DFT results

vapor-phase ligand metathesis of Ti(CH$_3$)$_2$F$_2$ with Al(CH$_3$)$_3$ giving Ti(CH$_3$)$_3$F and Al(CH$_3$)$_2$F
functional: ωB97X-D3(BJ)
r(Ti–F) of the reacting bond in the first reactant: 1.76 Å
Mayer bond order of the reacting Ti-F bond in the first reactant: 0.95
Hirshfeld charge of Ti in the first reactant: 0.66 e
second reactant's reacting Al–C bond length: 1.96 Å
Mayer bond order of the reacting Al-C bond in the second reactant: 1.05
net atomic charge of Al in the second reactant from Hirshfeld analysis: 0.59 e

post-reactive complex for ReF$_6$ + TiCl$_4$ → ReClF$_5$ + TiCl$_3$F (ligand exchange, gas phase), spin multiplicity 2
functional: ωB97X-D3(BJ)
Ti-F bond distance (bond that forms during the reaction): 1.73 Å
Ti–F Mayer BO (bond made in the reaction): 1.04